Calculated properties

Si0.5Ge0.5(100)-(2×1), with one H on each dimer atom, etch step (*Si)GeF3 + HF(g) → *SiH + GeF4(g) (HF breaking the last Ge-Si back bond; once the site has reacted with 2 HF), at a site where one Ge atom starts bonded to F at 1.72, F at 1.74, F at 1.74, Si at 2.39 Å, 1.22 nm² cell by transition-state theory on rev-vdW-DF2//r²SCAN+rVV10 (remark: r2SCAN+rVV10 missed its lab check on barriers; a lower path may exist; one random arrangement of the alloy) -> log10 of the rate of passing over the activation barrier in s⁻¹ per available site, gas reactant at 1 Torr, 25 °C -23.3, log10 of the rate of passing over the activation barrier in s⁻¹ per available site, gas reactant at 1 Torr, 250 °C -12.2, log10 of the rate of passing over the activation barrier in s⁻¹ per available site, gas reactant at 1 Torr, 600 °C -6.2, log10 of the rate coefficient in s⁻¹ for crossing the activation barrier from the adsorbed state, 25 °C -19.1, log10 of the rate coefficient in s⁻¹ for crossing the activation barrier from the adsorbed state, 250 °C -5.7, log10 of the rate coefficient in s⁻¹ for crossing the activation barrier from the adsorbed state, 600 °C 1.4
clean strained Si(001)-(2×1), ε∥ = −3.0%, reaction SiH3CH3(g) → SiH2CH3* + H* (dissociative adsorption) at the two atoms of one dimer (bare Si and bare Si), A = 2.22 nm² per surface cell by transition-state theory on rev-vdW-DF2//r²SCAN+rVV10 (remark: r2SCAN+rVV10 missed its lab check on barriers) -> log10 of the gas-surface reaction rate in s⁻¹ per free site at a reactant gas pressure of 1 Torr and 400 °C 2.4, log10 of the gas-surface reaction rate in s⁻¹ per free site at a reactant gas pressure of 1 Torr and 600 °C 2.4, log10 of the gas-surface reaction rate in s⁻¹ per free site at a reactant gas pressure of 1 Torr and 800 °C 2.4, log10 of the gas-surface reaction rate in s⁻¹ per free site at a reactant gas pressure of 1 Torr and 1000 °C 2.4, lg(k/s⁻¹), adsorbed state → TS, at 400 °C 9.5, lg(k/s⁻¹), adsorbed state → TS, at 600 °C 10.2
bare AlAs(110), reaction PH3(g) → PH2* + H* (dissociative adsorption; PH2 goes to the Al atom and H to the As atom) at two bonded surface atoms (bare Al and bare As), A = 1.36 nm² per surface cell by transition-state theory on rev-vdW-DF2//r²SCAN+rVV10 (remark: r2SCAN+rVV10 missed its lab check on barriers) -> log10 of the gas-surface reaction rate in s⁻¹ per free site at a reactant gas pressure of 1 Torr and 400 °C -1.0, log10 of the gas-surface reaction rate in s⁻¹ per free site at a reactant gas pressure of 1 Torr and 550 °C -0.3, log10 of the gas-surface reaction rate in s⁻¹ per free site at a reactant gas pressure of 1 Torr and 700 °C 0.2, lg(k/s⁻¹), adsorbed state → TS, at 400 °C 3.2, lg(k/s⁻¹), adsorbed state → TS, at 550 °C 4.9, lg(k/s⁻¹), adsorbed state → TS, at 700 °C 6.1
fluorinated ZnO(10-10) in the wurtzite structure, 11.9×10¹⁴ F/cm², ligand transfer F* + HCOOH → HCOO* + HF, which hands HCOO to a top Zn atom (originally bonded to 4 F and 1 O), surface area of 1.34 nm² per cell by transition-state theory on ωB97M-V//r²SCAN+rVV10 (remark: r2SCAN+rVV10 missed its lab check on barriers; a lower path may exist; the products lie above the transition state; the surface is metastable, as it has a lower form) -> log10 of the rate of passing over the activation barrier in s⁻¹ per available site, gas reactant at 1 Torr, 350 °C 4.7, log10 of the rate coefficient in s⁻¹ for crossing the activation barrier from the adsorbed state, 150 °C 6.2, log10 of the rate coefficient in s⁻¹ for crossing the activation barrier from the adsorbed state, 250 °C 7.4, log10 of the rate coefficient in s⁻¹ for crossing the activation barrier from the adsorbed state, 350 °C 8.2
β-ZrF4 (-111) facet, ligand transfer F* + SiCl4 → Cl* + SiFCl3, which hands Cl to a top Zr atom (originally bonded to 6 F), surface area of 1.80 nm² per cell by transition-state theory on r²SCAN+rVV10 (remark: this method missed its lab check on barriers) -> log10 of the rate of passing over the activation barrier in s⁻¹ per available site, gas reactant at 1 Torr, 150 °C -5.5, log10 of the rate of passing over the activation barrier in s⁻¹ per available site, gas reactant at 1 Torr, 250 °C -4.4, log10 of the rate of passing over the activation barrier in s⁻¹ per available site, gas reactant at 1 Torr, 350 °C -3.6, log10 of the rate coefficient in s⁻¹ for crossing the activation barrier from the adsorbed state, 150 °C -0.3, log10 of the rate coefficient in s⁻¹ for crossing the activation barrier from the adsorbed state, 250 °C 1.9, log10 of the rate coefficient in s⁻¹ for crossing the activation barrier from the adsorbed state, 350 °C 3.4
4H-SiC(0001), with one H on each top Si atom, reaction Si-H* + Si2Cl6 → Si-Si(SiCl3)Cl2* + HCl (ligand exchange on a hydrogen-ended surface; SiCl3 = trichlorosilyl), 0.98 nm² cell by transition-state theory on HSE06-D3(BJ)//r²SCAN+rVV10 (remark: not checked against measurements; on the hexagonally stacked one of this polytype's two terraces) -> log10 of the pseudo-first-order rate constant (s⁻¹) for reaction of a free site with the gas at 1 Torr and 100 °C -37.5, log10 of the pseudo-first-order rate constant (s⁻¹) for reaction of a free site with the gas at 1 Torr and 200 °C -29.4, log10 of the pseudo-first-order rate constant (s⁻¹) for reaction of a free site with the gas at 1 Torr and 300 °C -24.1, log10 of the pseudo-first-order rate constant (s⁻¹) for reaction of a free site with the gas at 1 Torr and 400 °C -20.3, log10(kf/s⁻¹) at 100 °C starting from the adsorbed pre-reaction complex -32.5, log10(kf/s⁻¹) at 200 °C starting from the adsorbed pre-reaction complex -22.9
α-quartz SiO2(0001) with 9.7 F per nm², etch step (*O)2SiF2 + ClF3(g) → (*O)SiF3 + *OClF2 (ClF3 breaking the Si-O back bond), surface area of 1.44 nm² per cell by transition-state theory on RPBE//r²SCAN+rVV10 (remark: r2SCAN+rVV10 missed its lab check on barriers; a lower path may exist) -> log10 of the rate of passing over the activation barrier in s⁻¹ per available site, gas reactant at 1 Torr, 25 °C -40.9, log10 of the rate of passing over the activation barrier in s⁻¹ per available site, gas reactant at 1 Torr, 250 °C -23.4, log10 of the rate of passing over the activation barrier in s⁻¹ per available site, gas reactant at 1 Torr, 600 °C -14.0
Ge(110):H (1 H per top Ge), etch step (*Ge)(*GeH)2GeH + MeOH(g) → (*Ge)(*GeH)2Ge(OCH3) + H2(g) (MeOH replacing H), simulation cell of 1.36 nm² by transition-state theory on RPBE//r²SCAN+rVV10 (remark: r2SCAN+rVV10 missed its lab check on barriers) -> log₁₀[r(1 Torr, 25 °C)/s⁻¹] for reaction from the gas phase (r per free site) -29.8, log₁₀[r(1 Torr, 250 °C)/s⁻¹] for reaction from the gas phase (r per free site) -16.0, log₁₀[r(1 Torr, 600 °C)/s⁻¹] for reaction from the gas phase (r per free site) -8.5
amorphous Si3N4 with 4.3 NH2 and 4.3 NH per nm², etch step (*N)3Si(NH2) + HF(g) → (*N)3SiF + NH3(g) (HF replacing NH2), at the Si that starts bonded to N at 1.73, N at 1.73, N at 1.79 and N at 1.79 Å, whose 1.73 Å bond breaks, 1.16 nm² cell by transition-state theory on HSE06-D3(BJ)//r²SCAN+rVV10 (remark: r2SCAN+rVV10 missed its lab check on barriers; its edge-sharing tetrahedra may be unusually reactive; one patch of a glass that a learned potential made; one site of one small amorphous model; the surface is metastable, as it has a lower form) -> log₁₀[r(1 Torr, 250 °C)/s⁻¹] for reaction from the gas phase (r per free site) -0.4, log₁₀[r(1 Torr, 600 °C)/s⁻¹] for reaction from the gas phase (r per free site) 0.7, log₁₀[k(25 °C)/s⁻¹] for reaction from the adsorbed complex -7.8, log₁₀[k(250 °C)/s⁻¹] for reaction from the adsorbed complex 0.9, log₁₀[k(600 °C)/s⁻¹] for reaction from the adsorbed complex 5.4
α-AlF3(01-12) + 1 AlF3, ligand transfer F* + BCl3 → Cl* + BFCl2, which hands Cl to the added Al atom (originally bonded to 5 F; already with 2 Cl in place of as many F), surface area of 1.92 nm² per cell by transition-state theory on r²SCAN+rVV10 (remark: this method missed its lab check on barriers; a higher saddle may lie on the way; the barrier may be largely the molecule's release from another site) -> log10 of the rate of passing over the activation barrier in s⁻¹ per available site, gas reactant at 1 Torr, 250 °C -4.1, log10 of the rate of passing over the activation barrier in s⁻¹ per available site, gas reactant at 1 Torr, 350 °C -3.2, log10 of the rate coefficient in s⁻¹ for crossing the activation barrier from the adsorbed state, 150 °C -5.5, log10 of the rate coefficient in s⁻¹ for crossing the activation barrier from the adsorbed state, 250 °C -1.9, log10 of the rate coefficient in s⁻¹ for crossing the activation barrier from the adsorbed state, 350 °C 0.6
clean Si(001)-(2×1) with one P substituted at the closest like top-layer site that is not bonded to the reaction site, reaction GeH4(g) → GeH3* + H* (dissociative adsorption) at the two atoms of one dimer (bare Si and bare Si), A = 2.36 nm² per surface cell by transition-state theory on RPBE//r²SCAN+rVV10 (remark: r2SCAN+rVV10 missed its lab check on barriers) -> log10 of the gas-surface reaction rate in s⁻¹ per free site at a reactant gas pressure of 1 Torr and 400 °C -0.2, log10 of the gas-surface reaction rate in s⁻¹ per free site at a reactant gas pressure of 1 Torr and 600 °C 0.6, log10 of the gas-surface reaction rate in s⁻¹ per free site at a reactant gas pressure of 1 Torr and 800 °C 1.1, log10 of the gas-surface reaction rate in s⁻¹ per free site at a reactant gas pressure of 1 Torr and 1000 °C 1.5
fluorinated rutile TiO2(110), with 5.2 terminal F and 5.2 bridging F per nm², etch step *TiF2 + HCl(g) → *TiF2-Cl + H (on 1 O) (HCl splitting its H-Cl bond), at a site where one Ti atom starts bonded to O at 1.86, O at 1.90, O at 1.90, O at 2.02, F at 1.97, F at 1.97 Å, 1.15 nm² cell by transition-state theory on RPBE//r²SCAN+rVV10 (remark: not checked against measurements; a lower path may exist; a surface atom is also pulled from its site; sensitive to the slab's thickness; the surface is metastable, as it has a lower form) -> log10 of the rate of passing over the activation barrier in s⁻¹ per available site, gas reactant at 1 Torr, 25 °C -31.0, log10 of the rate of passing over the activation barrier in s⁻¹ per available site, gas reactant at 1 Torr, 250 °C -16.9, log10 of the rate of passing over the activation barrier in s⁻¹ per available site, gas reactant at 1 Torr, 600 °C -9.2
adsorbate-free α-Al2O3(0001), etch step *AlF + HF(g) → *AlF-F + H (on 1 O) (HF splitting its H-F bond; once the site has reacted with 1 HF), surface area of 1.37 nm² per cell by transition-state theory on HSE06-D3(BJ)//r²SCAN+rVV10 (remark: not checked against measurements; a barrierless path may exist) -> log10 of the rate of passing over the activation barrier in s⁻¹ per available site, gas reactant at 1 Torr, 250 °C 2.4, log10 of the rate of passing over the activation barrier in s⁻¹ per available site, gas reactant at 1 Torr, 600 °C 2.1, log10 of the rate coefficient in s⁻¹ for crossing the activation barrier from the adsorbed state, 25 °C 2.9, log10 of the rate coefficient in s⁻¹ for crossing the activation barrier from the adsorbed state, 250 °C 6.6, log10 of the rate coefficient in s⁻¹ for crossing the activation barrier from the adsorbed state, 600 °C 8.6
clean Ge(001)-2×1, reaction SiH3CH3(g) → SiH2CH3* + H* (dissociative adsorption; SiH2CH3 goes to the Ga atom and H to the Ge atom) at the two atoms of one dimer (bare Ge and bare Ga), 2.56 nm² cell by transition-state theory on RPBE//r²SCAN+rVV10 (remark: r2SCAN+rVV10 missed its lab check on barriers; one fragment hasn't reached its own site) -> log10 of the gas-surface reaction rate in s⁻¹ per free site at a reactant gas pressure of 1 Torr and 300 °C -6.6, log10 of the gas-surface reaction rate in s⁻¹ per free site at a reactant gas pressure of 1 Torr and 400 °C -5.3, log10 of the gas-surface reaction rate in s⁻¹ per free site at a reactant gas pressure of 1 Torr and 500 °C -4.3
otherwise H-covered GaN(0001), reaction NH3(g) + CH3* → NH2* + CH4(g) (exchange with a surface group; the molecule's H atom bonds to the surface group's C atom, and the rest of the molecule stays on the surface) at a surface In atom next to Ga, H on three top atoms in four, a neighbouring Ga bears H, 1.05 nm² cell by transition-state theory on rev-vdW-DF2//r²SCAN+rVV10 (remark: not checked against measurements) -> log10 of the gas-surface reaction rate in s⁻¹ per free site at a reactant gas pressure of 1 Torr and 700 °C 3.0, log10 of the gas-surface reaction rate in s⁻¹ per free site at a reactant gas pressure of 1 Torr and 900 °C 2.9, log10 of the gas-surface reaction rate in s⁻¹ per free site at a reactant gas pressure of 1 Torr and 1100 °C 2.8, lg(k/s⁻¹), adsorbed state → TS, at 700 °C 6.2, lg(k/s⁻¹), adsorbed state → TS, at 900 °C 7.3, lg(k/s⁻¹), adsorbed state → TS, at 1100 °C 8.2
m-HfO2(001), clean surface, etch step CH2F2(g) → CH2F (on 1 Hf and 1 O) + F (on 2 Hf) (CH2F2 breaking its C-F bond), surface area of 1.06 nm² per cell by transition-state theory on r²SCAN+rVV10 (remark: not checked against measurements; the surface is metastable, as it has a lower form) -> log10 of the rate of passing over the activation barrier in s⁻¹ per available site, gas reactant at 1 Torr, 250 °C -0.7, log10 of the rate of passing over the activation barrier in s⁻¹ per available site, gas reactant at 1 Torr, 600 °C 0.4, log10 of the rate coefficient in s⁻¹ for crossing the activation barrier from the adsorbed state, 25 °C -4.1, log10 of the rate coefficient in s⁻¹ for crossing the activation barrier from the adsorbed state, 250 °C 2.9, log10 of the rate coefficient in s⁻¹ for crossing the activation barrier from the adsorbed state, 600 °C 6.7
H-covered InP(001)-2×2, reaction GaCH3(g) + H* → GaH(CH3)* (insertion in a surface bond) at a surface P atom, one H on each dimer, 1.39 nm² cell by transition-state theory on rev-vdW-DF2//r²SCAN+rVV10 (remark: not checked against measurements) -> log10 of the gas-surface reaction rate in s⁻¹ per free site at a reactant gas pressure of 1 Torr and 400 °C 4.1, log10 of the gas-surface reaction rate in s⁻¹ per free site at a reactant gas pressure of 1 Torr and 550 °C 3.8, log10 of the gas-surface reaction rate in s⁻¹ per free site at a reactant gas pressure of 1 Torr and 700 °C 3.6, lg(k/s⁻¹), adsorbed state → TS, at 400 °C 10.2, lg(k/s⁻¹), adsorbed state → TS, at 550 °C 10.6, lg(k/s⁻¹), adsorbed state → TS, at 700 °C 10.9
clean Ge0.875Sn0.125(001)-(2×1) with ain-plane = a_Ge (ε = −1.9%), reaction PH3(g) → PH2* + H* (dissociative adsorption) at the two atoms of one dimer (bare Ge and bare Ge), A = 2.56 nm² per surface cell by transition-state theory on r²SCAN+rVV10 (remark: this method missed its lab check on barriers; one random arrangement of the alloy) -> log10 of the gas-surface reaction rate in s⁻¹ per free site at a reactant gas pressure of 1 Torr and 300 °C 3.3, log10 of the gas-surface reaction rate in s⁻¹ per free site at a reactant gas pressure of 1 Torr and 400 °C 3.2, log10 of the gas-surface reaction rate in s⁻¹ per free site at a reactant gas pressure of 1 Torr and 500 °C 3.1, lg(k/s⁻¹), adsorbed state → TS, at 300 °C 5.4, lg(k/s⁻¹), adsorbed state → TS, at 400 °C 6.4, lg(k/s⁻¹), adsorbed state → TS, at 500 °C 7.2